Calculated properties

With r2SCAN+rVV10, we obtain for monoclinic SrSAt (C2/m) a quadrupole coupling size (S) of 44.7 MHz, a highest NQR line (S) of 22.3 MHz, a field gradient Vzz (At) of -8.25 ×10²¹ V/m² and a field gradient's asymmetry (At) of 0.84. Calculations on tetragonal Sr2ZrPt7Ge3 (I-4m2) with r²SCAN yield a mean Bader basin volume (Sr) of 17.0 Å³, a mean Bader basin volume (Zr) of 11.7 Å³, a mean Bader basin volume (Pt) of 22.0 Å³ and a mean Bader basin volume (Ge) of 16.3 Å³. Calculations on hexagonal Ba7Sc6Al2O19 (P63/mmc) with r2SCAN shifted to the HSE06 gap yield a refractive index at long wavelengths of 1.94, an electronic permittivity of 3.75, a refractive index at 589 nm of 1.97, a birefringence at long wavelengths of 0.050, a birefringence at 589 nm of 0.056 and a Abbe number of 36. With r2SCAN+rVV10, we obtain for Hg2InBi5 (Cm) a states at the Fermi level per eV per atom of its element (Hg 5d) of 0.018, a states at the Fermi level per eV per atom of its element (In 5s) of 0.093, a states at the Fermi level per eV per atom of its element (In 5p) of 0.29, a states at the Fermi level per eV per atom of its element (Bi 6s) of 0.028 and a states at the Fermi level per eV per atom of its element (Bi 6p) of 0.41. With r2SCAN+U, we obtain for orthorhombic DyNi(SO4)(OH)3 (Pnma) a mean spins with what they induce (Ni) of 2 μB. With r2SCAN+rVV10, we obtain for triclinic C20H12ClFO2S (P-1) a volume of 10.4 Å³ per atom. Calculations on tetragonal Ca2PtSi2 (P4/mbm) with r²SCAN yield a reflectance (450 nm) of 43 %, a reflectance (550 nm) of 40 %, a reflectance (633 nm) of 40 % and a reflectance (650 nm) of 39 %. Calculations on monoclinic Li2Mg3TiO6 (C2/m) with r2SCAN shifted to the HSE06 gap yield a refractive index at long wavelengths of 1.89, an electronic permittivity of 3.59, a refractive index at 589 nm of 1.93, a birefringence at long wavelengths of 0.062, a birefringence at 589 nm of 0.070 and a Abbe number of 31. Calculations on chalcopyrite BeSiN2 with r²SCAN yield a mean Bader basin volume (Be) of 1.5 Å³, a mean Bader basin volume (Si) of 3.1 Å³ and a mean Bader basin volume (N) of 14.3 Å³. Calculations on cubic Ca6NpO8 (Fm-3m) with r2SCAN+U yield a mean Bader basin volume (Ca) of 12.1 Å³, a mean Bader basin volume (Np) of 15.7 Å³ and a mean Bader basin volume (O) of 17.2 Å³. With r²SCAN, we obtain for rhombohedral Sc2BiS (R3m) (remark: metallic, and in good metals electrons carry most of the heat) a bulk over shear modulus of 2.42, a longitudinal sound speed of 4.40 km/s, a transverse sound speed of 2.27 km/s, a mean sound speed of 2.54 km/s, a Debye temperature of 271 K and a minimum lattice thermal conductivity of 0.64 W/(m K). With r²SCAN, we obtain for tetragonal Ti2NiIr2AuAl2 (P-4m2) a states at the Fermi level per eV per atom of its element (Ti 3d) of 0.58, a states at the Fermi level per eV per atom of its element (Ni 3d) of 0.30, a states at the Fermi level per eV per atom of its element (Ir 5d) of 0.20, a states at the Fermi level per eV per atom of its element (Au 5d) of 0.12 and a states at the Fermi level per eV per atom of its element (Al 3p) of 0.15. Calculations on cubic CoInSb (F-43m) with r²SCAN yield a sizes of spin moments (with spin-orbit coupling, Co) of 0.68 μB. With r²SCAN, we obtain for orthorhombic La2Sn (Pnma) a mean Bader charge (La) of 0.91 e and a mean Bader charge (Sn) of -1.83 e. With HSE, we obtain for monoclinic Y3VO5(OH)3 (P21/m) a sizes of the largest moments within atomic spheres (V) of 0.72 μB. With r2SCAN+rVV10, we obtain for monoclinic C12H14Cl4CuF2N2 (P21/c) a quadrupole coupling size (Cu) of 56.2 MHz, a highest NQR line (Cu) of 28.1 MHz, a field gradient Vzz (F) of 27.4 ×10²¹ V/m² and a field gradient's asymmetry (F) of 0.18. Calculations on tetragonal Pd6GaBi (P4/mmm) with r²SCAN yield an electrons per atom (filled shells, Bi 6s) of 1.7, a band centre from the Fermi level (filled shells, Bi 6s) of -11.18 eV, an electrons per atom (filled shells, Bi 6p) of 2.9 and a band centre from the Fermi level (filled shells, Bi 6p) of -4.60 eV. Calculations on orthorhombic Hf2Ni5Ir (Pbam) with r²SCAN yield a net magnetic moment of 0.02 μB per atom. Calculations on monoclinic RuOF2 (P21/c) with r²SCAN yield a mean electron effective mass of 4.80 electron masses. With r²SCAN, we obtain for monoclinic Ca3Mg2Ag4 (C2/m) an interband ε2 (3 eV) of 2.2 and an interband ε2 (5 eV) of 3.5. With r²SCAN, we obtain for tetragonal CaRh2GaSi (I4mm) a reflectance (450 nm) of 47 %, a reflectance (550 nm) of 50 %, a reflectance (633 nm) of 52 % and a reflectance (650 nm) of 52 %. Calculations on AlTe (Fmm2) with r2SCAN+rVV10 shifted to the HSE06 gap yield a calculated onset above band gap of 1.24 eV, an onset of direct absorption at 10 per μm of 3.00 eV, a direct absorption at 589 nm of 0.00 per μm and an efficiency of an ideal solar cell 0.5 μm thick by direct absorption of 4.4 %. With r²SCAN, we obtain for rhombohedral Zr2Cu5Zn12 (R-3m) a mean Bader basin volume (Zr) of 16.3 Å³, a mean Bader basin volume (Cu) of 13.0 Å³ and a mean Bader basin volume (Zn) of 14.1 Å³. Calculations on tetragonal ordered Ba0.2Ca0.8Zn (P4/mmm) with r²SCAN yield a width of hyperbolic range of 0.00 eV and a mean interband ε2 from 800 to 2500 nm of 27.